First-principles data

[r2SCAN+rVV10//rev-vdW-DF2] O2 adsorbed on Ru(0001) precovered with 1.3 (EtCp) per nm², 1.59 nm² cell (remark: the same calculation in rev-vdW-DF2 missed its lab check on clean surfaces; an adsorbed state may be short-lived; only a state on top of the layer, and a chemisorbed one may have been missed): surface binding energy of the adsorbate, Eb (negative if bound) = -0.14 eV